First-principles data

compound	symmetry	system	method	remark	result
sublimation Al2(mmp)2Cl4(s) → Al2(mmp)2Cl4(g)	-	molecular crystal, SG P21/c, 2 f.u./primitive cell, hypothetical packing modeled on the Ga analog	PBE0-D4//rev-vdW-DF2	the same calculation in rev-vdW-DF2 missed its lab check on differences between like compounds	magnitude of the static lattice energy (vibrations neglected) 134.5 kJ mol⁻¹; enthalpy of sublimation at 298 K, estimated as the static sublimation energy minus 2RT 129.5 kJ mol⁻¹; D4 term of the sublimation energy excluding zero-point and thermal effects 120.8 kJ mol⁻¹
In-Ga-O in the amorphous phase (In:Ga at. ratio 1:1)	-	O atom (neighbours Ga at 1.87 Å (which has 4 O), Ga at 1.94 Å (5 O), In at 2.23 Å (7 O), In at 2.29 Å (6 O)), pristine, quenched model 4, 1 eV broadening, energies calibrated against the measured ZnO peak	LAK with a full core hole on r²SCAN geometries	such values missed their lab check; a learned potential made the glass	photon energy at which the O K-edge absorption cross section first reaches 0.25 Mb 532.84 eV; O K-edge absorption centroid position in the 528–548 eV window 538.54 eV; E_peak (O K-edge XAS, peak 1 of 3) 534.4 eV; hν at the 2nd of 3 O K-edge absorption maxima 538.1 eV; O K-edge absorption peak energy (3rd of 3 peaks) 542.9 eV
dissociative electron capture by gaseous RuClBr to give RuBr + Cl⁻	-	-	CCSD(T)//ωB97X-D3(BJ)	not checked against measurements	Eth (thermochemical, 0 K) 0.43 eV
clean Ge(001)-2x1	-	reaction AsH3(g) → AsH2* + H* (dissociative adsorption; AsH2 goes to the Ge atom and H to the Sn atom) at the two atoms of one dimer (bare Ge and bare Sn), surface cell area 2.56 nm²	r²SCAN+rVV10	-	ΔZPE‡ (transition state minus adsorbed state) -0.10 eV; ZPE correction to the transition state energy, referenced to the separated reactants -0.04 eV; change in zero-point energy on adsorption, before reaction 0.06 eV; zero-point vibrational contribution to the energy of reaction, with the separated reactants as the zero of energy and the product as the final state 0.02 eV
c-indium sesquioxide	-	S substitutional on O, Δμi = 0 for all elements, relative to the elemental phases	rev-vdW-DF2 with HSE06 band edges	not checked against measurements	midgap formation energy 2.89 eV; energetically most favorable charge state, Fermi level halfway between VBM and CBM 2 e
the reaction Co(Cp)* → Co(cyclo[CCHCHCHCH])* + H* on Co/Si-terminated CoSi(100) precovered with 13.7 Si per nm²	-	1.17 nm² cell	harmonic transition-state theory on optB88-vdW//rev-vdW-DF2	the same calculation in rev-vdW-DF2 missed its lab check on clean surfaces' barriers; the surface itself rearranges	log10 of the reverse rate constant in s⁻¹ at 300 °C, per site at unit coverages -6.1
a-SiO2 surface, OH coverage 4.1 nm⁻²	-	etch step (*O)3Si(OH) + HI(g) → (*O)3SiI + H2O(g) (HI replacing OH), 1.45 nm² cell, Si site starting with 1.59, 1.61, 1.64 and 1.65 Å bonds to O	rev-vdW-DF2//r²SCAN+rVV10	not checked against measurements; one patch of a glass that a learned potential made; one site of one small amorphous model; the surface is metastable, as it has a lower form	adsorption energy of the reactant in the initial state, negative when bound -0.37 eV; ΔE (separated reactants → separated products) 0.76 eV; reaction energy to the adsorbed products, referenced to the separated reactants, excluding desorption 0.15 eV; energy to desorb the gaseous product 0.61 eV
the gas-phase dissociative ionization e⁻ + YH2(OH) → YH(OH)⁺ + H + 2 e⁻	-	-	ωB97M-V//ωB97X-D3(BJ)	not checked against measurements	Eth (thermochemical, 0 K) 8.90 eV
benzotriazole adsorbed on amorphous Si2N2O with 1.7 NH2, 3.4 OH and 3.4 NH per nm²	-	adsorbed without dissociation, 0.85/nm²	ωB97M-V//r²SCAN+rVV10	not checked against measurements; one small patch, and a learned potential made the glass; the surface is metastable, as it has a lower form	ΔE_ads (negative means binding) -1.13 eV
gaseous WF3(NH2)	-	name: amidotrifluorotungsten	ωB97M-V//ωB97X-D3(BJ)	not checked against measurements	vertical ionization energy 9.11 eV; adiabatic IP 7.82 eV; vertical EA 1.06 eV; adiabatic electron affinity 1.44 eV
Al1 Ba1 Ge1	No. 187	relaxed using the r2SCAN functional	r²SCAN with spin–orbit coupling + Boltzmann transport with a constant relaxation time	the same calculation in r2SCAN missed its lab check on Hall coefficients for a constant mean free path; the lattice has imaginary phonons at 295 K in one or more functionals; so anisotropic that a polycrystal's value can lie far from the mean	ordinary RH (B ∥ a, B → 0, 295 K) 5.15 ×10⁻¹⁰ m³/C; initial slope dρ_H/dB of the ordinary Hall resistivity at 295 K for B ∥ c (negative if electron-like) -2.93 ×10⁻¹⁰ m³/C; 295 K ordinary Hall coeff. (low field, avg. over directions, − for electrons, + for holes) 2.46 ×10⁻¹⁰ m³/C
the aqueous half-reaction [MoOF3(OH)(H2O)]⁻ + H⁺ + e⁻ ⇌ [MoF3(OH)2(H2O)]⁻	-	-	ωB97M-V/SMD//B3LYP-D4 with no outer waters	this method missed its lab check; the method's mean absolute error on like measurements is 0.49 V	E° vs SHE -0.34 V
SiH3Br adspecies on the Si termination of TaSi2(10-12)	-	-	r²SCAN+rVV10//rev-vdW-DF2	the same calculation in rev-vdW-DF2 missed its lab check on binding energies	G_ads (harmonic), 10 Pa, 200 °C 0.77 eV; G_ads (harmonic), 10 Pa, 300 °C 0.99 eV; G_ads (harmonic), 10 Pa, 400 °C 1.20 eV
gas-phase dissociative ionization e⁻ + RuCpMe(CO)2 → RuCpMe(CO)⁺ + CO + 2 e⁻	-	-	r²SCAN-D4//ωB97X-D3(BJ)	not checked against measurements	Eth (thermochemical, 0 K) 9.56 eV
Mo1 N1 Ta1	No. 129	-	LAK	not checked against measurements; the lattice has imaginary phonons at 295 K in one or more functionals	areal ballistic conductance for transport normal to the (001) plane 0.197 ×10¹⁵ S/m²; areal ballistic conductance for transport normal to the (100) plane 0.729 ×10¹⁵ S/m²; areal ballistic conductance for transport normal to the (110) plane 0.641 ×10¹⁵ S/m²; areal ballistic conductance for transport normal to the (101) plane 0.681 ×10¹⁵ S/m²; areal ballistic conductance for transport normal to the (111) plane 0.623 ×10¹⁵ S/m²; orientation-averaged ballistic conductance per unit area 0.559 ×10¹⁵ S/m²
monolayer SnS in the SnS-type structure	-	under +4% biaxial strain, relaxed from a polar initial structure	r²SCAN+rVV10	not checked against measurements	lattice parameter in the armchair direction 4.509 Å; zigzag-direction cell parameter 4.123 Å; geometric thickness (between the outermost planes of atomic centers) 2.87 Å; polar displacement of the metal atoms along the armchair direction 0.554 Å; 2D electric polarization in the plane of the sheet 365 pC/m; mean effective charge of a metal cation over its polar off-centre shift 3.8 e